Calculated properties

Compound	Case	Functional	Quadrupole coupling eQVzz/h of ¹⁴N [MHz]	Net spin on the atom (in its Voronoi cell) [electrons]
aluminum nitride (AlN)	vacancy–lithium complex (Va(N)–Li(Al)), charge 0, spin 1/2, about Cs symmetry, nucleus: N with 4 Al at 1.84 to 1.93 Å, 3.14 Å from the atom with the most spin, mean of 2 alike	r²SCAN on HSE06 geometries	0.42	0.029